Q: What does r2SCAN give for Zn16RhY2 [R3m]?
A: The unscreened plasma energy of free electrons is 3.28 eV, the least unscreened plasma energy over polarisations is 3.04 eV, the lowest plasmon is 13.39 eV, the plasmonic quality −ε1/ε2 at 633 nm is 0.28, the sunlight absorbed by an opaque piece is 34 % and the daylight through a 10 nm film is 22 %.

Q: What does r2SCAN give for SmCoSi2 [Cmcm]?
A: The unscreened plasma energy of free electrons is 4.52 eV, the least unscreened plasma energy over polarisations is 2.71 eV, the lowest plasmon is 16.71 eV, the sunlight absorbed by an opaque piece is 47 %, the daylight through a 10 nm film is 36 % and the width of hyperbolic range is 0.00 eV.

Q: What does r2SCAN give for Bi3Au2Ag4 [C2/m]?
A: The unscreened plasma energy of free electrons is 4.93 eV, the least unscreened plasma energy over polarisations is 4.42 eV, the lowest plasmon is 10.55 eV, the plasmonic quality −ε1/ε2 at 633 nm is 0.48, the sunlight absorbed by an opaque piece is 31 % and the daylight through a 10 nm film is 18 %.

Task: estimate the r2SCAN result for InRhSc [Pnma].
Answer: unscreened plasma energy of free electrons 3.47 eV, least unscreened plasma energy over polarisations 2.38 eV, lowest plasmon 13.51 eV, sunlight absorbed by an opaque piece 42 %, daylight through a 10 nm film 20 % and width of hyperbolic range 0.00 eV

Q: What does r2SCAN give for Pt4La3As2 [C2/m]?
A: The unscreened plasma energy of free electrons is 3.11 eV, the least unscreened plasma energy over polarisations is 1.16 eV, the lowest plasmon is 13.46 eV, the sunlight absorbed by an opaque piece is 50 %, the daylight through a 10 nm film is 31 % and the width of hyperbolic range is 0.17 eV.

Q: What does r2SCAN+rVV10 give for Au3Cs2Sb4 [Fmmm]?
A: The unscreened plasma energy of free electrons is 2.50 eV, the least unscreened plasma energy over polarisations is 0.89 eV, the lowest plasmon is 9.04 eV, the sunlight absorbed by an opaque piece is 61 %, the daylight through a 10 nm film is 32 % and the width of hyperbolic range is 0.38 eV.

Task: estimate the r2SCAN result for Rh5Mo3 [Cmmm].
Answer: unscreened plasma energy of free electrons 4.95 eV, least unscreened plasma energy over polarisations 4.81 eV, lowest plasmon 9.86 eV, plasmonic quality −ε1/ε2 at 633 nm 0.29, sunlight absorbed by an opaque piece 28 % and daylight through a 10 nm film 9 %

Q: What does r2SCAN give for Ni9NbSc2 [P4/mmm]?
A: The unscreened plasma energy of free electrons is 2.97 eV, the least unscreened plasma energy over polarisations is 2.92 eV, the lowest plasmon is 14.67 eV, the sunlight absorbed by an opaque piece is 39 %, the daylight through a 10 nm film is 11 % and the width of hyperbolic range is 0.00 eV.

Q: What does r2SCAN give for CaMg11Ag [C2/m]?
A: The unscreened plasma energy of free electrons is 5.22 eV, the least unscreened plasma energy over polarisations is 5.05 eV, the lowest plasmon is 10.28 eV, the plasmonic quality −ε1/ε2 at 633 nm is 1.6, the sunlight absorbed by an opaque piece is 17 % and the daylight through a 10 nm film is 25 %.

Task: estimate the r2SCAN result for Pt3Te2 [C2/c].
Answer: unscreened plasma energy of free electrons 3.57 eV, least unscreened plasma energy over polarisations 3.14 eV, lowest plasmon 15.27 eV, plasmonic quality −ε1/ε2 at 633 nm 0.10, sunlight absorbed by an opaque piece 41 % and daylight through a 10 nm film 22 %

Q: What does r2SCAN give for SnPd2Y [P21/m]?
A: The unscreened plasma energy of free electrons is 4.55 eV, the least unscreened plasma energy over polarisations is 4.19 eV, the lowest plasmon is 12.79 eV, the plasmonic quality −ε1/ε2 at 633 nm is 0.48, the sunlight absorbed by an opaque piece is 44 % and the daylight through a 10 nm film is 46 %.

Q: What does r2SCAN give for Bi2Au7 [R-3m]?
A: The unscreened plasma energy of free electrons is 2.58 eV, the least unscreened plasma energy over polarisations is 2.48 eV, the lowest plasmon is 10.69 eV, the plasmonic quality −ε1/ε2 at 633 nm is 0.36, the sunlight absorbed by an opaque piece is 38 % and the daylight through a 10 nm film is 22 %.